a shorted metal/Zn0.67Mg0.33O/metal structure ((0001)-oriented wurtzite film, Zr(0001) electrodes) (8 cation planes, zigzag-ordered minority cations, hcp Zr matched to film, monodomain, layers counted from the P-tail interface) was studied in r2SCAN+rVV10 (remark: not checked against measurements; an interface reacted), where its mean cation Bader charge in cation plane 1 equals 0.39 e, its mean cation Bader charge in cation plane 2 equals 1.40 e, its mean cation Bader charge in cation plane 3 equals 1.40 e, its mean cation Bader charge in cation plane 4 equals 1.40 e, its mean cation Bader charge in cation plane 5 equals 1.41 e and its mean cation Bader charge in cation plane 6 equals 1.41 e.

a w-AlN(0001) capacitor (Pt(111) electrodes, shorted, V = 0) (8 cation planes thick, fcc Pt strained to fit the film, single domain, with 1/3 O added for each outermost cation at its top interface, polarized away from the top interface, planes counted from the interface that the polarization points away from) was studied in r2SCAN+rVV10 (remark: not checked against measurements; an electrode reconstructed; an interface reacted), where its mean cation Bader charge in cation plane 1 equals 2.41 e, its mean cation Bader charge in cation plane 2 equals 2.40 e, its mean cation Bader charge in cation plane 3 equals 2.40 e, its mean cation Bader charge in cation plane 4 equals 2.40 e, its mean cation Bader charge in cation plane 5 equals 2.40 e and its mean cation Bader charge in cation plane 6 equals 2.40 e.